According to r²SCAN, rhombohedral Ge$_{3}$PS$_{4}$Sc$_{8}$ in No. 166 has an interband ε2 (3 eV) of 9.5 and an interband ε2 (5 eV) of 6.8. According to r²SCAN, ZrZn2Ga3 in Cmmm has an interband ε2 (3 eV) of 26 and an interband ε2 (5 eV) of 8.4. According to r²SCAN, tetragonal CuPd$_{9}$Ta$_{2}$ in No. 123 has an interband ε2 (0.5 eV) of 15, an interband ε2 (0.75 eV) of 14, an interband ε2 (1 eV) of 31, an interband ε2 (1.25 eV) of 39, an interband ε2 (1.5 eV) of 40 and an interband ε2 (2 eV) of 41. At the r²SCAN level, trigonal CNSc$_{3}$Sn in No. 164 shows an interband ε2 (3 eV) of 9.7 and an interband ε2 (5 eV) of 7.1. At the r²SCAN level, trigonal BaP$_{2}$Pt$_{2}$Y in No. 164 shows an interband ε2 (3 eV) of 4.4 and an interband ε2 (5 eV) of 6.7. At the r²SCAN level, orthorhombic InNi$_{2}$Te in No. 57 shows an interband ε2 (0.5 eV) of 72, an interband ε2 (0.75 eV) of 45, an interband ε2 (1 eV) of 30, an interband ε2 (1.25 eV) of 26, an interband ε2 (1.5 eV) of 20 and an interband ε2 (2 eV) of 17. At the r²SCAN level, orthorhombic Rh$_{2}$RuY$_{3}$ in No. 65 shows an interband ε2 (0.5 eV) of 60, an interband ε2 (0.75 eV) of 45, an interband ε2 (1 eV) of 32, an interband ε2 (1.25 eV) of 21, an interband ε2 (1.5 eV) of 15 and an interband ε2 (2 eV) of 10. At the r²SCAN+rVV10 level, AgTe2Se4 in P-1 shows an interband ε2 (0.5 eV) of 12, an interband ε2 (0.75 eV) of 18, an interband ε2 (1 eV) of 20, an interband ε2 (1.25 eV) of 16, an interband ε2 (1.5 eV) of 18 and an interband ε2 (2 eV) of 29.